First-principles data

Crystal  Method  Remark  Heat of reaction at 298 K (ΔH) [eV]
the reaction MoO2F2(g) + 2 H2(g) + 2/3 NH3(g) → Mo(s) + 1/3 N2(g) + 2 H2O(g) + 2 HF(g)  ωB97M(2) with measured sublimation enthalpies  the same calculation in ωB97M-V missed its lab check  0.02